First-principles data

Calculations on a Ga atom occupying an Al lattice site paired with a S atom occupying a N lattice site in w-AlN (charge +1, atom: Al with 3 N at 1.85 Å and 1 S at 2.26 Å, 2.3 Å from the defect) with r²SCAN yield an Al Bader charge q (ground state) of 2.40 e and a defect-induced change in the Bader charge on aluminum of -0.01 e.